{"compound": "w-GaN:Sc with Sc at 25% of cation sites", "system": "(0001) film, εxx = εyy = +2%, single SQS cell (Ga36Sc12N48)", "method": "LDA", "remark": "not checked against measurements", "electromechanical coupling kt² [%]": 14.6}
{"compound": "wurtzite GaN with Y on 41.7% of the cation sites", "system": "stress-free, one quasi-random Ga28Y20N48 cell", "method": "HSE06", "remark": "not checked against measurements", "electromechanical coupling kt² [%]": 14.5}
{"compound": "wurtzite GaN with germanium substituted on 18.8% of cation sites and a compensating cation-vacancy concentration of 6.25% of cation sites", "system": "no applied stress, one SQS realization with cell contents Ga36Ge9N48", "method": "PBEsol", "remark": "not checked against measurements", "electromechanical coupling kt² [%]": 1.6}
{"compound": "wurtzite Al0.67Sc0.33N with 4.17% Ti on the cation sublattice and 4.17% C on the anion sublattice", "system": "no applied stress, one SQS realization with cell contents Al30Sc16Ti2C2N46", "method": "r2SCAN+rVV10", "remark": "this method missed its lab check", "electromechanical coupling kt² [%]": 22.7}